With DFT (r2SCAN), we obtain for YZr2Sn (Cmcm) a bulk modulus of 79 GPa.
Calculations on LaNi₃Pd₂ (P6/mmm, No. 191) with DFT (r2SCAN) yield a bulk modulus of 137 GPa.
With DFT (r2SCAN), we obtain for MgAu₄Zn₂Ga (R3̄m, No. 166) a bulk modulus of 114 GPa.
Calculations on MoAlGe (P3₂12, No. 153) with DFT (r2SCAN) yield a bulk modulus of 176 GPa.